DFT results

Within PBEsol ΔSCF on r2SCAN geometries, the Na–vacancy complex (Na_Cd–v_Te) in cubic CdTe (charge +1, atom: Te with 3 Cd at 2.79 to 2.81 Å and 1 Na at 2.95 Å, 3.0 Å from the defect) (remark: such values missed their lab check, which had only other elements) is found to have a change in tellurium 3d binding energy from its perfect-crystal value of -0.13 eV.